compound & space group & system & functional & remark & result \\
\hline
Ta3N5 & Cmcm & interstitial F, with chemical potentials relative to the elements of -3.83 eV for F & r²SCAN with HSE06 band edges & a lower state may be missing; the guest may have taken a host atom's site; an unsure finite-size correction; not checked against measurements & formation energy in the +5 charge state with the Fermi level at the valence band maximum -2.36 eV \\
stibnite diantimony trisulfide & - & point defect $\mathrm{N_{S}}$, Wyckoff 4c, CN = 3 (Sb), d$_{avg}$ = 2.75 Å, growth conditions minimizing the formation energy, with μ_N − μ_N(element) = -1.03 eV and μ_S − μ_S(element) = -0.53 eV & r²SCAN+rVV10 with HSE06 band edges & a lower state may be missing; not checked against measurements & formation energy in the -1 charge state with the Fermi level at the valence band maximum 3.37 eV; formation energy with the Fermi level at midgap 2.46 eV \\